Computed values

Q: What does hybrid DFT (HSE06) give for Ti-site Au in rutile (titanium dioxide) (net moment 1 μB in the 0 state and 0 μB in the -1 state, metastable atomic configuration in the 0 and -1 states) (remark: one charge is never the lowest (negative U); depends on the cell's size; a lower state was found; such energies were too low in their lab check)?
A: The vertical emission energy for recombination of a conduction band electron with the defect in charge state 0 is 0.88 eV and the vertical defect-to-conduction-band transition energy, initial charge -1 is 3.04 eV.

Task: estimate the r²SCAN+rVV10 result for Al-doped monoclinic Hf0.25Zr0.75O2 (P21/c) with Al on 12.5% of cation sites and charge-compensating vacancies on 3.12% of O sites (zero pressure, one Zr21Hf7Al4O62 SQS).
Answer: mean atomic charge of Al from Bader analysis 2.59 e, mean atomic charge of Zr from Bader analysis 2.67 e, mean atomic charge of Hf from Bader analysis 2.71 e and mean atomic charge of O from Bader analysis -1.38 e

Task: estimate the r²SCAN+rVV10 result for initially unpassivated niobium (110) surface with sulfur adsorbed to an areal density of 9.8 atoms/nm² (0.92 nm^2 surface supercell) (remark: a rebuilt layer, which a real surface needn't reach).
Answer: mean net atomic charge (Bader) of added S with 4 Nb neighbours -0.98 e and mean S-Nb bond length for added S bonded to 4 Nb 2.578 Å

Q: What does HSE06 ΔSCF on r²SCAN+rVV10 geometries give for a surface F atom (bonded to Hf, and to In of the adsorbate; 0.1 Å above the adsorbate-free surface's top heavy atom) beside intact adsorbed InMe3 on fluorinated m-HfO2(-111) at a coverage of 18.3 F atoms nm⁻² (adsorption density 0.76 nm⁻²) (remark: its lab check passed, but had no case like this; the surface is metastable, as it has a lower form; partly dissociated, with a bond stretched by over 18%; at best metastable, as a reacted form is lower; a bond of the surface opens)?
A: The EB(F 1s) (adsorbate-free surface E_vac = 0, calibrated to one experimental line) is 692.10 eV.

Q: What does r²SCAN+rVV10 give for one NH3 molecule in As2Se3 in the amorphous state (most stable site in a single supercell, center 2.2 Å from the nearest unperturbed host atom, shortest guest–host distance d(N–As) = 2.38 Å) (remark: not checked against measurements; a learned potential made the glass; counted from a lower form of the glass)?
A: The E_sol (vs. free gas, < 0 if bound) is -0.60 eV and the vibrational zero-point contribution to the solution energy E_sol is 0.09 eV.

Task: estimate the ωB97M-V/SMD//B3LYP-D4 with no outer waters result for [Cd(SO4)2(H2O)4]²⁻(aq) (octahedral, singlet, ligand bound by 2 sulfuryl O; ligand, in any protonation state: sulfate).
Answer: partial charge on Cd from IAO population analysis 1.57 e, average charge of one SO4 ligand from intrinsic atomic orbital analysis -1.73 e, average net charge per water ligand from IAO population analysis -0.03 e and most positive H atomic charge (IAO) 0.419 e

Q: What does hybrid DFT (HSE06) give for Si-site vanadium in 3C-silicon carbide (space group F-43m) (3C polytype, charge -1, spin 1, about Td symmetry, nucleus: V with 4 C at 2.02 Å, part of the defect and with the most spin) (remark: transition-metal guests' couplings missed their lab check; the orbital term is left out, and may be large)?
A: The isotropic part of the ⁵¹V A tensor is -68.7 MHz and the vanadium-51 axial hyperfine parameter b (with A∥ = a + 2b) is 0.00 MHz.

Task: estimate the optB88-vdW//rev-vdW-DF2 result for Co(CO)4 on Co/Si-terminated CoSi(100) with 2.6 preadsorbed N(CH3)2 per nm² (cell cross-section 1.17 nm^2) (remark: the same calculation in rev-vdW-DF2 missed its lab check on clean surfaces; an adsorbed state may be short-lived; it may split as it lands).
Answer: energy of adsorption (negative = exothermic) -2.85 eV

Q: What does DFT (r2SCAN) give for an extra Rh atom in ordinary-density amorphous SiO2 built by bond switching (charge state q = +1, lowest-energy site per supercell, averaged over supercells) (remark: this method missed its lab check; the glass is a bond-switching model)?
A: The d_min(Rh–X), X = any neighbouring atom is 2.38 Å.

Task: estimate the HSE06 on r²SCAN geometries result for a Ga atom (bonded to 4 O at 1.78 to 1.85 Å) in amorphous Ga-Zn oxide (Ga:Zn = 5:1) (defect-free, quenched sample 4) (remark: such values missed their lab check; a learned potential made the glass).
Answer: ⁷¹Ga quadrupolar coupling constant C_Q -13.6 MHz

Task: estimate the HSE06 ΔSCF on r²SCAN+rVV10 geometries result for a Co atom (in a molecule with no bond to the surface; bonded to 7 C) of intact adsorbed CoCp(CO)2 on hydroxylated α-Al2O3(0001) surface with 15.3 bridging OH groups per nm² (adsorption density 0.73 nm⁻²) (remark: its lab check passed, but had no case like this; its calibration, in a metal, may not carry over; less sure for a transition metal in a compound).
Answer: EB(Co 2p3/2) (adsorbate-free surface E_vac = 0, calibrated to one experimental line) 785.76 eV

Task: estimate the PBEsol on HSE06 geometries result for As on N's site next to Fe on Ga's site in wurtzite GaN (space group P63mc) (charge -1, spin 2, about C1 symmetry, nucleus: Ga with 4 N at 1.90 to 1.96 Å, 3.27 Å from the atom with the most spin).
Answer: ⁶⁹Ga quadrupolar coupling constant CQ -15.4 MHz and spin density integrated over the atom's Voronoi cell 0.008 electrons

Task: estimate the HSE06 ΔSCF on r²SCAN geometries result for an O atom (of a hydroxyl; neighbours Zn at 2.06 Å (which has 4 O), In at 2.20 Å (6 O), In at 2.32 Å (6 O); H at 0.983 Å; 0.98 Å from the defect) at interstitial H (charge +1; as a hydroxyl; nearest metals Zn at 2.4 Å, Ga at 2.4 Å, In at 2.6 Å, In at 2.6 Å and In at 2.7 Å) in non-crystalline In–Ga–Zn oxide with [In]:[Ga]:[Zn] = 1:2:1 (remark: a learned potential made the glass; without the cell's charged background, about 0.2 eV higher per unit of positive charge).
Answer: ΔEB(O 1s) with respect to the pristine-film O average 1.46 eV

Q: What does r²SCAN-D4/SMD//B3LYP-D4 with 12 explicit outer waters give for the aqueous equilibrium [Cd(C6H5O7)(H2O)5]⁻ ⇌ [Cd(C6H5O7)(OH)(H2O)2]²⁻ + 2 H2O + H⁺ (ligand, in any protonation state: citrate) (remark: the same calculation in ωB97M-V/SMD missed its lab check; the method's mean absolute error on like measurements is 2.6 log units)?
A: The acid ionization constant (pK_a) at 25 °C is 9.1.

Q: What does DFT (r2SCAN) give for an O vacancy near the amorphous SiO2/β-Ga2O3(-201) interface (3.0 Å into the β-Ga2O3 from interface 2, at a site bonded to 4 Ga, Fermi level at the VBM of β-Ga2O3, against O2 molecules) (remark: one site in one model; not checked against measurements)?
A: The E^f (q = +1) is 3.30 eV, the E^f (q = 0) is 5.14 eV and the E^f (q = -1) is 8.53 eV.

Task: estimate the hybrid DFT (HSE06) result for Si-site Al adjacent to Hf-site Ti in zircon-type hafnium silicate (ground-state configuration in each charge state) (remark: the supercell may bias an open shell's anisotropy; not checked against measurements).
Answer: biaxial strain coefficient of the formation energy ((001) plane, tensile strain positive) in charge state +1, Fermi energy at the valence-band maximum 106 meV/%, lowest slope of formation energy vs. tensile strain among defect orientations, uniaxial stress along [100], charge +1, Fermi level at the valence band maximum 27 meV/% and max. dE_f/dε over orientations (uniaxial stress ∥ [100], tensile ε > 0, q = +1, EF = E_VBM) 73 meV/%

Q: What does rev-vdW-DF2 give for 6L WS2 (AbA/CaC/AbA/BcB/AbA/BcB) (bottom-up stacking notation, uppercase anions) (remark: not checked against measurements)?
A: The V_2 − V_1 (mean electrostatic potential at each layer's atoms, layers numbered from the bottom) is 68.4 mV, the V_3 − V_2 (mean electrostatic potential at each layer's atoms, layers numbered from the bottom) is -60.6 mV, the V_4 − V_3 (mean electrostatic potential at each layer's atoms, layers numbered from the bottom) is -60.3 mV, the V_5 − V_4 (mean electrostatic potential at each layer's atoms, layers numbered from the bottom) is 59.8 mV and the V_6 − V_5 (mean electrostatic potential at each layer's atoms, layers numbered from the bottom) is -68.4 mV.

Q: What does DFT (r2SCAN) give for an O atom (bonded to 1 In and 2 Ga; 2.77 Å from the defect) at an O vacancy (charge +2; the missing O was bonded to 1 In and 3 Ga; nearest metals Ga at 1.8 Å, Ga at 2.3 Å, In at 2.8 Å, Ga at 3.2 Å and Ga at 3.5 Å) in amorphous In-Ga-O with In:Ga = 1:2 (remark: such values missed their lab check; a learned potential made the glass)?
A: The ¹⁷O quadrupole coupling C_Q (eQV_zz/h) is 5.84 MHz and the EFG tensor asymmetry is 0.33.

Task: estimate the r²SCAN+rVV10 result for the etch step (*Si)2(*SiCl)SiCl + Br(g) → Si-Br-Si, with the radical bridging the two atoms whose bond has parted (Br• breaking the Si-Si dimer bond) on Si(100)-(2×1), with one Cl on each dimer atom (1.18 nm² cell) (remark: without the halogen atom's spin-orbit coupling).
Answer: ΔZPE of adsorption before reaction 0.01 eV

Q: What does PBEsol on HSE06 geometries give for In-site Al adjacent to In-site Ga in bixbyite indium oxide (space group Ia-3) (charge +1, spin 1/2, on the In site with 6 O at a mean 2.18 Å and the In site with 6 O at a mean 2.19 Å, about C1 symmetry, nucleus: O with 1 Al at 2.05 Å, 1 Ga at 2.06 Å and 2 In at 2.30 to 2.36 Å, 2.53 Å from the atom with the most spin)?
A: The Fermi contact hyperfine coupling a_iso of ¹⁷O is -9.88 MHz, the axial component of the ¹⁷O hyperfine tensor, (A∥ − A_iso)/2 is -23.5 MHz, the nuclear quadrupole coupling constant of ¹⁷O is 3.98 MHz and the spin density integrated over the atom's Voronoi cell is 0.150 electrons.

Q: What does DFT (r2SCAN) give for an In atom (with a share of the trapped electrons; neighbours O at 2.15, 2.15, 2.19 and 2.59 Å; nearest metal In at 2.78 Å; 3.63 Å from the defect) at interstitial H (charge -1; as a hydroxyl; nearest metals Zn at 2.4 Å, In at 2.5 Å, Zn at 2.8 Å, Zn at 2.8 Å and Zn at 2.9 Å) in amorphous In-Zn-O with In:Zn = 2:1 (remark: not checked against measurements; a learned potential made the glass; it may ionize in a larger cell; metals trap two of the electrons, and in HSE06 such forms are almost never as stable as charge +1; includes a lasting rearrangement of the glass; without the cell's charged background, about 0.2 eV higher per unit of positive charge; with the core hole its sign may differ)?
A: The initial-state In 1s binding energy relative to the average for indium in the defect-free film is 0.41 eV and the initial-state In 1s core-level binding energy shift relative to the same atom in the defect-free structure is 0.36 eV.

Task: estimate the r²SCAN+rVV10//rev-vdW-DF2 result for the reaction Ru(dmpd)2* → Ru(dmpd)* + dmpd* on Ru(0001) precovered with 0.6 dmpd per nm² (1.59 nm² cell, dmpd: 2,4-dimethylpentadienyl) (remark: the same calculation in rev-vdW-DF2 missed its lab check on clean surfaces' barriers; the path may rise further; any barrier to entering the layer is left out; only an estimate, as no saddle converged).
Answer: transition-state energy referenced to the vapour-phase reactant -0.52 eV

Task: estimate the PBEsol ΔSCF on HSE06 geometries result for a Si atom (bonded to 3 C at 1.89 to 1.95 Å and 1 Si at 2.46 Å; 1.8 Å from the defect's centre; 6.7 Å into the 4H-SiC from the interface) at a C vacancy (charge -2; 6.9 Å into the 4H-SiC from the interface) in a stack of SiO2 on 4H-SiC(11-20) (remark: atoms' shifts narrowly missed their lab check; one small model of the interface; the frozen core made Si's shifts 12% too large in test molecules).
Answer: EB(Si 2p) − ⟨EB⟩(Si 2p inside defect-free 4H-SiC) -1.61 eV, Si 2p initial-state shift with respect to the average binding energy in the interior of the 4H-SiC without the defect -1.25 eV and core-hole relaxation contribution to the Si 2p chemical shift vs. the defect-free 4H-SiC interior average -0.36 eV

Task: estimate the RPBE//r²SCAN+rVV10 result for the etch step *ZrBr2 + HBr(g) → *ZrBr2-Br + H (on 1 O), where Br is shared with Zr (HBr splitting its H-Br bond; once the site has reacted with 2 HBr) on bare monoclinic ZrO2(001) (1.07 nm² cell) (remark: not checked against measurements; other bonds change too; the product isn't quite the equation's; the surface is metastable, as it has a lower form).
Answer: E(product) − E(separated reactants) 1.16 eV